DFT results

With MS0, we obtain for cubic GaAlNb6 (Pm-3, no. 200) a density of electronic states g(E) within roughly 0.4 eV on either side of the Fermi level of 1.170 states/eV per atom and an E_mix (ref. Nb3Al and Nb3Ga, both Pm-3n) of -2.490 meV per atom.